Calculated properties

| crystal | theory | result |
|---|---|---|
| C-decorated Σ3(112) GB in Cu (interstitial position 1) | LDA (Quantum ESPRESSO, on a learned potential's structure) | segregation energy per defect -0.416 eV; boundary energy 0.294 J/m² |
| a Σ3(112) grain boundary in Mo with O for its roomy atom, in a 2-fold cell | r2SCAN (our DFT code, on a learned potential's structure, mesh ang: 48) | segregation energy per defect -0.165 eV |